Simulation summary

* AlAu2Ca2, (100) surface slab, film thickness ~15 Å, plane indexed on the ordered lattice, Ag replacing the outermost Au atoms: HSE06 DOS within ~0.2 eV of EF 0.429 states/eV per atom
* La3NiIn3Ge2 [P-62m], (10-10) surface, 19.4 Å film: optB88-vdW DOS within ~0.2 eV of EF 0.552 states/eV per atom
* Al3Ti, (111) surface slab, ca. 9 Å thick, outermost aluminum exchanged for platinum: LDA DOS within ~0.2 eV of EF 0.709 states/eV per atom
* orthorhombic Bi2NbCaO8 [Cmmm], (010)-oriented surface, 7.1 Å slab: HSE12 DOS within ~0.2 eV of EF 0.138 states/eV per atom
* orthorhombic RhIr2 [Immm], (001)-oriented surface, 4.0 Å slab: HSE06 DOS within ~0.2 eV of EF 1.311 states/eV per atom
* tetragonal NiCaSi3 [I4mm], (100)-oriented surface, 4.0 Å slab: PBEsol (remark: doubtful) DOS within ~0.2 eV of EF 0.609 states/eV per atom
* Ni2Co, (001) surface slab, ~12 Å slab cut parallel to {111} of the cubic parent structure, with Cu occupying the outermost Ni sites: r2SCAN DOS within ~0.2 eV of EF 0.798 states/eV per atom, near-EF spin polarization -62.00 %, highest spin moment of any atom 1.994 Bohr magnetons
* tetragonal Ag4PdMg5 [P4/mmm]: OFR2 DOS within ~0.2 eV of EF 0.315 states/eV per atom
* HfCrAl4 [Pmma], (001) surface, 13.1 Å film: PBEsol DOS within ~0.2 eV of EF 0.642 states/eV per atom, near-EF spin polarization 3.48 %, highest spin moment of any atom 1.938 Bohr magnetons
* monoclinic Zn2Pd8Pt [C2/m], (100)-oriented surface, 6.7 Å slab: mBEEF DOS within ~0.2 eV of EF 1.080 states/eV per atom
* monoclinic Sn2Au3Ge2 [C2/m]: r2SCAN DOS within ~0.2 eV of EF 0.317 states/eV per atom
* hexagonal Zr2BTe [P63/mmc], (11-20)-oriented surface, 3.6 Å slab: PBEsol DOS within ~0.2 eV of EF 0.475 states/eV per atom